Q: What does r2SCAN, averaged at 300 K give for InGaS₃ [#160]?
A: The direction-averaged hole mass is 1.69 m_0.

Q: What does r2SCAN, averaged at 300 K give for Li₄Pb₂Si₃O₁₂ [#167]?
A: The direction-averaged hole mass is 3.33 m_0.

Q: What does r2SCAN+rVV10, averaged at 300 K give for LiCrTeSe [#160]?
A: The direction-averaged hole mass is 0.61 m_0.

Q: What does r2SCAN, averaged at 300 K give for Cs₂PdI₂Cl₄ [#139]?
A: The direction-averaged hole mass is 1.569 m_0.

Q: What does r2SCAN, averaged at 300 K give for aluminum orthoarsenate [#109]?
A: The direction-averaged hole mass is 1.43 m_0.

Task: estimate the r2SCAN+rVV10, averaged at 300 K result for Ba₂SiP₄ [#122].
Answer: direction-averaged hole mass 0.93 m_0

Q: What does r2SCAN+rVV10, averaged at 300 K give for beta-MnS [F-43m]?
A: The direction-averaged hole mass is 3.77 m_0.

Task: estimate the r2SCAN+rVV10, averaged at 300 K result for MgIn2Se2S2 [R-3m].
Answer: direction-averaged hole mass 2.72 m_0

Task: estimate the r2SCAN+rVV10, averaged at 300 K result for NaBiO₂ [#15].
Answer: direction-averaged hole mass 0.78 m_0

Q: What does r2SCAN, averaged at 300 K give for Y₂ZnGa₂O₇ [#186]?
A: The direction-averaged hole mass is 8.93 m_0.

Q: What does r2SCAN, averaged at 300 K give for MgHgO₂ [#166]?
A: The direction-averaged hole mass is 2.12 m_0.

Task: estimate the a calculation of effective masses (r2SCAN on HSE06's structure, without spin-orbit coupling) result for LuZn3N3 [P63/mmc].
Answer: direction-averaged hole mass 0.83 m_0, m*_DOS,e 0.14 m_0, effective electron mass mn* in the direction of lowest mass 0.13 m_0, m*e along the heaviest axis 0.17 m_0, vertical energy gap from the conduction band edge to the next band up 1.44 eV and valence-band DOS effective mass 1.53 m_0

Q: What does r2SCAN+rVV10, averaged at 300 K give for TlCrSn2Se6 [P-31m]?
A: The direction-averaged hole mass is 0.75 m_0.

Task: estimate the r2SCAN, averaged at 300 K result for dicalcium stannate [#55].
Answer: direction-averaged hole mass 3.02 m_0

Q: What does r2SCAN+D4, averaged at 300 K give for Bi2O2S [Pnnm]?
A: The direction-averaged hole mass is 1.01 m_0.

Task: estimate the r2SCAN+rVV10, averaged at 300 K result for BaSn₂SeI₄ [#140].
Answer: direction-averaged hole mass 0.46 m_0

Q: What does r2SCAN+rVV10, averaged at 300 K give for TlAlSe2 [I4/mcm]?
A: The direction-averaged hole mass is 0.572 m_0.

Q: What does r2SCAN, averaged at 300 K give for TeS₇ [#8]?
A: The direction-averaged hole mass is 5.04 m_0.

Task: estimate the r2SCAN, averaged at 300 K result for Pb₂HgBr₆ [#2].
Answer: direction-averaged hole mass 2.85 m_0

Q: What does r2SCAN, averaged at 300 K give for Na₂Pb₂O₃ [#161]?
A: The direction-averaged hole mass is 1.40 m_0.

Q: What does r2SCAN, averaged at 300 K give for PdZr2SeS3 [Pm]?
A: The direction-averaged hole mass is 0.58 m_0.

Task: estimate the r2SCAN+rVV10, averaged at 300 K result for Y₂CI₂ [#164].
Answer: direction-averaged hole mass 0.82 m_0

Task: estimate the r2SCAN+rVV10, averaged at 300 K result for strontium dihydroxide [#164].
Answer: direction-averaged hole mass 2.00 m_0

Q: What does r2SCAN, averaged at 300 K give for SrP₃ [#12]?
A: The direction-averaged hole mass is 0.62 m_0.